Computed values

Compound & Space group & Functional & Result \\
\hline
InSbO4 & Cmmm & CHGNet 0.3.0 (machine-learned potential) & isotropic shear modulus μ (Hill approximation) 52.02 GPa; VRH-averaged elastic modulus E 138.5 GPa; Poisson's ratio (Voigt–Reuss–Hill average) 0.331; aggregate compressional wave velocity V$_{P}$ 5.643 km s⁻¹; transverse elastic wave velocity in the polycrystal 2.834 km s⁻¹; Debye temperature from elastic constants 404.1 K \\
YAuOS & Cmme, No. 67 & SevenNet-l3i5 (machine-learned potential) & isotropic shear modulus μ (Hill approximation) 33.82 GPa; VRH-averaged elastic modulus E 90.71 GPa; Poisson's ratio (Voigt–Reuss–Hill average) 0.341; aggregate compressional wave velocity V$_{P}$ 4.258 km s⁻¹; transverse elastic wave velocity in the polycrystal 2.090 km s⁻¹; Debye temperature from elastic constants 267.1 K \\
TiAl$_{6}$ & C2/m, No. 12 & EAM (force field) & isotropic shear modulus μ (Hill approximation) 21.78 GPa; VRH-averaged elastic modulus E 58.48 GPa; Poisson's ratio (Voigt–Reuss–Hill average) 0.343; aggregate compressional wave velocity V$_{P}$ 5.558 km s⁻¹; transverse elastic wave velocity in the polycrystal 2.720 km s⁻¹; Debye temperature from elastic constants 354.4 K \\
BaPbSeTe & R3m, No. 160 & PET-MAD-S 1.6 (machine-learned potential) & isotropic shear modulus μ (Hill approximation) 20.68 GPa; VRH-averaged elastic modulus E 52.62 GPa; C11 64.41 GPa; C12 22.07 GPa; C13 29.54 GPa; C33 55.22 GPa \\